a short-circuited Mo(110)/Hf0.5Zr0.5O2(001)/Mo(110) capacitor with a polar Pca2_1 film (8 cation planes thick, ordered alloy, bcc Mo strained to fit the film, abrupt single-domain model, polarization counted from cubic fluorite, with 1/2 H added for each outermost cation at its top interface, polarized away from the top interface, at the interface that the polarization points toward) was studied in r2SCAN+rVV10 (remark: not checked against measurements; the film reconstructed here), where its area-normalised count of contacts from film zirconium to electrode molybdenum equals 13.9 per nm², its smallest interatomic separation between film-side Zr and electrode-side Mo equals 2.79 angstrom and its avg. contact length, film Zr to electrode Mo equals 3.18 angstrom.